Compound	System	Method	Remark	Bond length d_O–H in the product for the bond formed in the reaction [Å]
amorphous SiO2 with a surface concentration of 1.4 free –OH sites/nm²	etch step (*O)SiF3 + HF(g) + HF(g) → *OH + HF(g) + SiF4(g) (HF breaking the last Si-O back bond, with a second HF as the proton's relay; once the site has reacted with 2 HF), reaction site: Si, initial bonds to F: 1.56, 1.57 and 1.58 Å, to O: 1.59 Å, bond broken: 1.59 Å, cell area: 1.45 nm²	r²SCAN+rVV10	one patch of a glass that a learned potential made; one site of one small amorphous model; the surface is metastable, as it has a lower form	0.96